compound	space group	case	theory	remark	result
(100)-(2×1) Si0.5Ge0.5 with one H on each dimer atom	-	etch step (*Ge)2Ge(OH)2 + H2O(g) → (*Ge)Ge(OH)3 + *GeH (H2O breaking the Ge-Ge back bond; once the site has reacted with 1 H2O), cell area 1.22 nm²	transition-state theory on HSE06-D3(BJ)//r2SCAN+rVV10	r2SCAN+rVV10 missed its lab check on barriers; one random arrangement of the alloy	log10(rate/s⁻¹) per free site, from the gas at 1 Torr and 25 °C -16.7; log10(rate/s⁻¹) per free site, from the gas at 1 Torr and 250 °C -8.4; log10(rate/s⁻¹) per free site, from the gas at 1 Torr and 600 °C -3.9; log10 k (k in s⁻¹) at 25 °C, starting from the adsorbed state -12.8; log10 k (k in s⁻¹) at 250 °C, starting from the adsorbed state -1.8; log10 k (k in s⁻¹) at 600 °C, starting from the adsorbed state 4.1
hydrogen interstitial close to the amorphous Al2O3/amorphous InGaZn4O7 interface	-	depth of 3.9 Å in amorphous InGaZn4O7 from interface 2, 1 O neighbor(s) in charge state +1, 1 In and 1 Zn neighbor(s) in charge state -1	TASK	one site in one model; a metastable level in HSE06; the glass itself may hold the carrier; its depth differs with its charge; the same calculation in HSE06 missed its lab check	thermodynamic charge-state transition energy (0/-1) measured from the valence band top of amorphous InGaZn4O7 0.79 eV
cubic W	Im-3m	P–vacancy complex, exposed to PH3 and H2 at 1 bar each, equilibrium vacancy population, compound formation suppressed	PBEsol on rescaled r2SCAN geometries	not checked against measurements	log10 of the phosphorus solubility (atoms per host atom) at 100 °C -9.7; log10 of the phosphorus solubility (atoms per host atom) at 400 °C -4.6; log10 of the phosphorus solubility (atoms per host atom) at 800 °C -2.1
Pt(MeCp)Me3 adsorbed on bare bixbyite Y2O3(111)	-	not dissociated, surface concentration 0.52E14 cm-2	HSE06-D3//r2SCAN+rVV10	not checked against measurements; partly dissociated, with a bond stretched by over 18%	electronic adsorption energy ΔE_ads, exothermic negative -1.65 eV
NH2 adsorbed on hydroxylated m-HfO2(-111), 2.3 terminal + 2.3 bridging OH nm⁻²	-	not dissociated, surface concentration 0.76E14 cm-2	r2SCAN+rVV10	-	minimum N-Hf distance between adsorbate N and surface Hf 2.30 Å; shortest donor-H-to-acceptor distance in N-H···O hydrogen bonds from the adsorbate 1.95 Å; largest N-H bond length change, adsorbed minus free molecule -0.006 Å
slab of Ge(111) whose top-layer atoms are each capped with one H	-	etch step (*Ge)3GeH + H2O(g) + NH3(g) → (*Ge)3Ge(OH) + H2(g) + NH3(g) (H2O replacing H, with NH3 as the proton's relay), in-plane cell area of 1.25 nm²	HSE06-D3(BJ)//r2SCAN+rVV10	its k-points omit Γ, so the gap may be too wide	theoretical Eg of the thin slab before reaction, surface states included 1.82 eV; slab valence band maximum (VBM) including surface states, relative to vacuum, before reaction -4.87 eV; energy of the lowest unoccupied state of the initial slab, referenced to vacuum -3.05 eV; theoretical thin-slab band gap including surface states at the transition state 1.82 eV; theoretical Eg (thin slab with surface states, after the step, any gaseous product desorbed) 1.82 eV; highest occupied orbital energy ε_HOMO of the slab relative to E_vac (post-step, any volatile product removed) -4.93 eV
amorphous SiO2 surface with an OH density of 4.1 nm⁻²	-	reaction O-[C5H13O2Si]* + Hf(MeCp)2Me(OMe) → O-Hf(MeCp)2(OMe)* + [C5H13O2Si]Me (Hf(MeCp)2Me(OMe) = methoxo(methyl)bis(methylcyclopentadienyl)hafnium) at a full inhibitor layer of trimethoxy(propyl)silane (bound by Si(nPr)(OMe)3 + H* → SiC5H13O2* + CH4O; 2.8 per nm²), less one molecule per cell,, supercell area of 1.45 nm²	ωB97M-V//r2SCAN+rVV10	not checked against measurements; a spectator ligand has slipped on or left its metal; an unconfirmed saddle; one patch of a glass that a learned potential made; the slab has a lower form	apparent activation energy relative to the separated reactants 1.43 eV; energy barrier with respect to the adsorbed state 2.45 eV
the reaction Me-amd* → CH3CNCH3* + CH3N* on Ni/Si-terminated NiSi(111)	-	Me-amd: N,N'-dimethylacetamidinate	optB88-vdW//rev-vdW-DF2	the same calculation in rev-vdW-DF2 missed its lab check	barrier height from the adsorbed reactant to the transition state 0.48 eV
TaN	P-6m2	free-standing 1.23 nm diameter [10-10] nanowire, 56 atoms per repeat, as Ta28N28, 300 K, current along the wire, by projection on atomic spheres	DFT-r2SCAN	magnetic here, unlike the bulk, perhaps spuriously; very sensitive to the Fermi level; another spin state competes; the k-mesh may miscount a channel	fraction of the ballistic conductance carried by undercoordinated atoms 70.0 %
hexagonal BeO	P6_3mc	slip by 1/3[-12-10] on the (10-10) plane, slip between atomic layers 1.51 Å apart, 3% compression along the plane normal, energies as enthalpies at fixed normal stress	PBEsol on r2SCAN geometries	not checked against measurements	γus (normal relaxation only) 2961 mJ/m²
amorphous Si3N4 with surface densities of 4.3 NH2 and 4.3 NH per nm²	-	reaction N-[C3H7Cl2Si]* + HfCl4 → N-HfCl3* + [C3H7Cl2Si]Cl at a full inhibitor layer of trichloro(propyl)silane (bound by Si(nPr)Cl3 + H* → SiC3H7Cl2* + HCl; 2.6 per nm²), supercell area of 1.16 nm²	rev-vdW-DF2//r2SCAN+rVV10	not checked against measurements; a higher saddle may lie on the way; its edge-sharing tetrahedra may be unusually reactive; one patch of a glass that a learned potential made; the slab has a lower form	apparent activation energy relative to the separated reactants 2.46 eV; energy barrier with respect to the adsorbed state 3.00 eV
diamond cubic Si	Fd-3m	S-Cl pair (S_Si–Cl_i), charge 0, spin 1/2, about Cs symmetry, nucleus: Si with 1 Cl at 2.09 Å and 3 Si at 2.32 to 2.34 Å, 4.77 Å from the atom with the most spin	DFT-HSE06	the isotropic part lacks core polarization	isotropic part of the ²⁹Si hyperfine tensor -15.7 MHz; anisotropic ²⁹Si hyperfine constant b (A∥ = a + 2b) -6.46 MHz
gaseous LuCl2	-	name: lutetium dichloride	binary-encounter-Bethe (BEB) theory on Hartree-Fock orbitals with an ωB97M-V threshold	not checked against measurements; Hartree-Fock's electronic state may differ from DFT's	ionization rate constant Kiz for Maxwellian electrons at Te = 2 eV 6.5e-16 m³/s; ionization rate constant Kiz for Maxwellian electrons at Te = 3 eV 3.7e-15 m³/s; ionization rate constant Kiz for Maxwellian electrons at Te = 5 eV 1.9e-14 m³/s; ionization rate constant Kiz for Maxwellian electrons at Te = 10 eV 8.4e-14 m³/s
clean (111) surface of Cu	-	reaction SiH2Cl* → SiH2* + Cl* (further dissociation; following SiH2Cl2 → SiH2Cl* + Cl*; the grafted Si is bonded to three Cu of the surface), surface supercell of 0.88 nm²	transition-state theory on r2SCAN+rVV10	not checked against measurements	log10 of the rate constant in s⁻¹ at 100 °C 8.7; log10 of the rate constant in s⁻¹ at 200 °C 9.5; log10 of the rate constant in s⁻¹ at 300 °C 10.0; log10 of the rate constant in s⁻¹ at 400 °C 10.4
gas-phase reaction Ti(MeCp)H3 → Ti(MeCp)H2 + H	-	-	PBE0-D3(BJ)	-	length of the Ti-H bond to the dissociating ligand before dissociation 1.714 Å; summed Wiberg-Mayer bond order to the departing ligand 0.83; relaxed force constant of the breaking bond 162 N/m; q_Bader(leaving ligand) in the reactant -0.50 e; electronic dissociation energy to unrelaxed fragments 255 kJ/mol
the reaction Ru(OH)* → RuO* + H* on Ru(10-11)	-	-	RPBE//rev-vdW-DF2	a much lower path may exist	barrier height from the adsorbed reactant to the transition state 1.63 eV
ScCl3 + SiCl2 → Sc(SiCl3)Cl2 (insertion, gas phase)	-	-	ωB97M-V//ωB97X-D3(BJ)	this method missed its lab check on transition metals' reaction enthalpies	heat of reaction ΔH at 298 K -78.0 kJ/mol; ΔG_rxn (100 °C, 1 bar) -17.0 kJ/mol; ΔG_rxn (200 °C, 1 bar) 0.2 kJ/mol; ΔG_rxn (300 °C, 1 bar) 17.3 kJ/mol; ΔG_rxn (400 °C, 1 bar) 34.3 kJ/mol
N on O's site in amorphous In-Zn oxide (In:Zn = 1:2)	-	at an O site originally bonded to Zn at 1.95 Å, Zn at 1.98 Å, In at 2.17 Å, In at 2.28 Å, Fermi level at the conduction band minimum, against ½N2 and ½O2	DFT-r2SCAN	a learned potential made the glass; not checked against measurements, and a related check on crystals missed; one site in one model	energy of formation for charge state +1 5.24 eV
the reaction Mo((CH3)3CN)2Cl2* + O* → Mo(CH3C(CH2)(CH3)N)((CH3)3CN)Cl2* + OH* on Mo(110)	-	-	harmonic transition-state theory on r2SCAN+rVV10//rev-vdW-DF2	the same calculation in rev-vdW-DF2 missed its lab check on barriers	log10 of the forward rate coefficient in s⁻¹ per surface site at 200 °C, for unit coverages of the reactants 0.0; log10 of the forward rate coefficient in s⁻¹ per surface site at 300 °C, for unit coverages of the reactants 2.0; log10 of the forward rate coefficient in s⁻¹ per surface site at 400 °C, for unit coverages of the reactants 3.5; log10 kb (s⁻¹ per site, unit coverages) at 300 °C 4.9
interstitial O at the coincidence interface of Al-terminated θ-CuAl2(001) with O-terminated α-quartz SiO2(0001)	-	lowest-energy interstitial site, 1 solute per 1.08 nm², 3:5 surface-cell coincidence, twist 15°, SiO2 strain 3.5% and -0.4%	DFT-r2SCAN	not checked against measurements; an idealized interface, with no sites tried inside the SiO2; the partner has distorted	energy change on segregation from an interstitial site in bulk CuAl2 (negative if energetically favourable) -1.08 eV
gaseous ZnEtI	-	name: ethyliodozinc	r2SCAN-D4//ωB97X-D3(BJ)	not checked against measurements	first adiabatic ionization energy 8.91 eV; adiabatic electron affinity 0.52 eV
isolated Pd atom on suspended defect-free graphene, strained 2% biaxially in tension	-	-	r2SCAN+rVV10	not checked against measurements	ΔE‡ for passage through the sheet, relative to the landing site 10.29 eV
ScAl7N8	Cm	interstitial Ta, an ordered alloy, in the growth that favours it most, with chemical potentials relative to the elements of -0.43 eV for Ta	r2SCAN with HSE06 band edges	a lower state may be missing; the host itself is unstable; the chemical potentials are unsure; an unsure finite-size correction; not checked against measurements	formation energy (charge +4, Fermi level at VBM) -2.21 eV; formation energy (charge +3, Fermi level at VBM) -0.33 eV; defect formation enthalpy with the Fermi energy at midgap 7.69 eV
aqueous-phase [Bi(C6H5N3)(H2O)7]3+	-	dodecahedral, singlet, ligand bound by 1 ring N, protonated at ring N; ligand, in any protonation state: benzotriazole	B3LYP-D4/C-PCM with 12 explicit outer waters	-	Bi–N(ligand ring) bond length (mean) 2.596 Å; average bismuth–water bond length 2.537 Å; number of hydrogen bonds donated to outer-sphere water molecules 12; number of hydrogen bonds donated to the solute by outer-shell water molecules 5